| Crystal | Space group | Case | Method | Remark | Result |
|---|---|---|---|---|---|
| PtNi4 | I4/m | +0.8% biaxial strain in the (001) plane | DFT (PBEsol) | - | net magnetization 0.57 μ_B/atom |
| Ta2Pt | I4/mcm | - | EAM (force field) | without LO-TO splitting | highest optical phonon frequency at Γ 189 cm-1 |
| Hf₂Zr₂S₅Se₃ | #6 | - | r2SCAN+D3(BJ) | - | formation enthalpy -1.76 eV atom⁻¹ |
| BaSrZr3O8 | Cm | - | DD-r2SCANH | - | calculated direct gap Eg,dir 7.121 eV |